r2SCAN+rVV10 gives the etch step Cl2(g) → Cl (on a further Si) + Cl (on a further Si), with the surface's Si-Si parted (the first reaction of Cl2 near the Si-Si back bond of (*Si)SiF3; once the site has reacted with 2 F2) on F-Si(100) surface (2×1, 1 F on each dimer atom) (1.18 nm² surface cell) (remark: this method missed its lab check on barriers; a lower path may exist; another bond may react more easily) an activation energy from the adsorbed state of 0.48 eV, a barrier height relative to the separated reactants of 0.23 eV, an activation energy of the reverse reaction of 4.04 eV and an overall reaction barrier, taken as the greatest climb from any state to one after it of 0.48 eV.
DFT-r2SCAN gives an O atom (bonded to 2 In and 1 Zn; 3.00 Å from the defect) at interstitial H (charge -1; as H on metal; nearest metals Zn at 1.7 Å, In at 2.0 Å, Zn at 2.4 Å, Ga at 3.2 Å and In at 3.2 Å) in amorphous In-Ga-Zn oxide (In:Ga:Zn = 4:2:3) (remark: not checked against measurements; a learned potential made the glass; usually not the lowest form at this charge; without the cell's charged background, about 0.2 eV higher per unit of positive charge; with the core hole its sign may differ) an initial-state O 1s core-level binding energy shift relative to the O average in the defect-free film of -0.63 eV and an initial-state ΔBE(O 1s) vs. the same atom without the defect of -0.31 eV.
r2SCAN-D4/SMD//B3LYP-D4 with no outer waters predicts that the aqueous equilibrium [MnF4(H2O)2]⁻ + F⁻ ⇌ [MnF5]²⁻ + 2 H2O (remark: the same calculation in ωB97M-V/SMD missed its lab check; the method's mean absolute error on like measurements is 8.8 log units) has a log₁₀ K_bind (25 °C) of 9.3.
HISS + one-dimensional multiphonon theory with HSE06 coupling gives the H interstitial paired with Si-site As (H_i–As_Si) in low quartz (SiO2) (overall spin moment 1 μB when the defect charge is +1, 0 μB when it is 0, metastable arrangement when it is 0) (remark: one charge is never the lowest (negative U); depends on where the coupling is taken; such values missed their lab check badly, and real capture can be far faster) a direct non-radiative multiphonon capture cross-section for holes at 300 K, defect initially in charge state 0 of 3.4e-17 cm².
r2SCAN ΔSCF on r2SCAN+rVV10 geometries gives a surface Hf atom (bonded to 6 O, and to O of the adsorbate; 1.6 Å below the adsorbate-free surface's top heavy atom) beside intact adsorbed benzaldehyde on hydroxylated (-111) surface of monoclinic HfO2 with 2.3 terminal and 2.3 bridging OH groups per nm² (areal coverage of 0.76 per square nanometer) (remark: its lab check passed, but had no case like this; less sure for a transition metal in a compound) a XPS chemical shift of Hf 4f7/2 from the substrate component of 0.31 eV, an initial-state term of ΔEB(Hf 4f7/2) relative to the substrate line of 0.21 eV and a relaxation contribution to the Hf 4f7/2 chemical shift with respect to the substrate peak of 0.10 eV.
DFT-r2SCAN predicts that wurtzite AlN alloyed with Sc at 41.7% of the cation sites ((0001) film, -3% epitaxial strain, one Al28Sc20N48 SQS supercell) (remark: not checked against measurements) has a longitudinal wave velocity along the c axis at constant electric displacement of 9.09 km s⁻¹.
DFT-r2SCAN predicts that an O atom (bonded to 3 In; 3.99 Å from the defect) at interstitial H (charge -1; as a hydroxyl; nearest metals In at 2.3 Å, Zn at 2.3 Å, In at 2.4 Å, In at 2.5 Å and In at 2.9 Å) in amorphous In-Zn mixed oxide with a molar In-to-Zn ratio of 2:1 (remark: such values missed their lab check; a learned potential made the glass; it may ionize in a larger cell; metals trap two of the electrons, and in HSE06 such forms are almost never as stable as charge +1; includes a lasting rearrangement of the glass) has a NQCC C_Q for ¹⁷O of 3.94 MHz and a η (EFG) of 0.53.
r2SCAN-D4//ωB97X-D3(BJ) gives the reactant-side complex (gas-phase protolysis, WOF4 + HCOOH → WO(HCOO)F3 + HF) (calculated as a singlet) (remark: not checked against measurements) an enthalpy change from the free reactants at 298 K of -86.6 kJ mol⁻¹.